Simulation summary

[r2SCAN meta-GGA] CaCu3Al5 [Cmcm, no. 63]: average Bader charge of Ca = 1.44 e, average Bader charge of Cu = -2.35 e, average Bader charge of Al = 1.12 e
[r2SCAN meta-GGA] Ba4Au3Br [Cmmm, no. 65]: average Bader charge of Ba = 1.28 e, average Bader charge of Au = -1.40 e, average Bader charge of Br = -0.91 e
[r2SCAN meta-GGA] RbNa2RhH6 [P-3m1, no. 164]: average Bader charge of Rb = 0.83 e, average Bader charge of Na = 0.85 e, average Bader charge of Rh = 0.06 e, average Bader charge of H = -0.43 e
[r2SCAN meta-GGA] YZr5 [Amm2, no. 38]: average Bader charge of Y = 1.00 e, average Bader charge of Zr = -0.20 e
[r2SCAN meta-GGA] Y3Ni2Ga7 [Cmmm, no. 65]: average Bader charge of Y = 1.64 e, average Bader charge of Ni = -0.85 e, average Bader charge of Ga = -0.46 e
[r²SCAN+rVV10] Ba2SiSe4 [P21/m, no. 11]: average Bader charge of Ba = 1.48 e, average Bader charge of Si = 2.25 e, average Bader charge of Se = -1.30 e
[r2SCAN meta-GGA] Co3Pt [I4/mmm, no. 139]: average Bader charge of Co = 0.31 e, average Bader charge of Pt = -0.94 e
[r2SCAN meta-GGA] Ag2Au3Al2 [C2/m, no. 12]: average Bader charge of Ag = -0.11 e, average Bader charge of Au = -1.10 e, average Bader charge of Al = 1.75 e
[r²SCAN+U] Ag3MnCl2F6 [C2/m, no. 12]: average Bader charge of Ag = 0.86 e, average Bader charge of Mn = 2.26 e, average Bader charge of Cl = -0.44 e, average Bader charge of F = -0.66 e
[r2SCAN meta-GGA] La6NiZn5 [Immm, no. 71]: average Bader charge of La = 1.14 e, average Bader charge of Ni = -1.50 e, average Bader charge of Zn = -1.06 e
[r2SCAN meta-GGA] Ca3Au4 [R-3, no. 148]: average Bader charge of Ca = 1.42 e, average Bader charge of Au = -1.07 e
[r²SCAN+U] CaAc2NpO6 [P21/c, no. 14]: average Bader charge of Ca = 1.57 e, average Bader charge of Ac = 2.24 e, average Bader charge of Np = 2.42 e, average Bader charge of O = -1.41 e
[r2SCAN meta-GGA] NiAu14In [Amm2]: average Bader charge of Ni = 0.25 e, average Bader charge of Au = -0.08 e, average Bader charge of In = 0.90 e
[r2SCAN meta-GGA] ZrTaAlC [P-6m2, no. 187]: average Bader charge of Zr = 1.48 e, average Bader charge of Ta = 1.14 e, average Bader charge of Al = -0.57 e, average Bader charge of C = -2.05 e
[r²SCAN+rVV10] Sr3Y4Te8 [C2/m, no. 12]: average Bader charge of Sr = 1.42 e, average Bader charge of Y = 1.79 e, average Bader charge of Te = -1.42 e
[r2SCAN meta-GGA] Rh4Zn3Ge [I4/mmm]: average Bader charge of Rh = -0.49 e, average Bader charge of Zn = 0.50 e, average Bader charge of Ge = 0.48 e
[r2SCAN meta-GGA] LaY2Ni2B2N3 [I4/mmm]: average Bader charge of La = 1.78 e, average Bader charge of Y = 1.91 e, average Bader charge of Ni = -0.22 e, average Bader charge of B = 0.47 e, average Bader charge of N = -2.04 e
[r²SCAN+U] CuMgPdF6 [P42nm, no. 102]: average Bader charge of Cu = 1.47 e, average Bader charge of Mg = 1.80 e, average Bader charge of Pd = 1.34 e, average Bader charge of F = -0.77 e
[r2SCAN meta-GGA] Ta6VW [I4/mmm, no. 139]: average Bader charge of Ta = 0.11 e, average Bader charge of V = 0.49 e, average Bader charge of W = -1.13 e
[r2SCAN meta-GGA] PtZn6Ga12 [R-3, no. 148]: average Bader charge of Pt = -1.05 e, average Bader charge of Zn = 0.05 e, average Bader charge of Ga = 0.06 e
[r²SCAN+rVV10] CsInP2Se7 [C2, no. 5]: average Bader charge of Cs = 0.83 e, average Bader charge of In = 1.26 e, average Bader charge of P = 0.53 e, average Bader charge of Se = -0.45 e
[r2SCAN meta-GGA] elpasolite Cs2NaYF6 [Fm-3m]: average Bader charge of Cs = 0.91 e, average Bader charge of Na = 0.91 e, average Bader charge of Y = 2.35 e, average Bader charge of F = -0.85 e
[r2SCAN meta-GGA] Zr3Au2Al4 [C2/m, no. 12]: average Bader charge of Zr = 1.34 e, average Bader charge of Au = -2.71 e, average Bader charge of Al = 0.35 e
[r2SCAN meta-GGA] MgCoAl5 [P4/mmm, no. 123]: average Bader charge of Mg = 1.60 e, average Bader charge of Co = -4.11 e, average Bader charge of Al = 0.50 e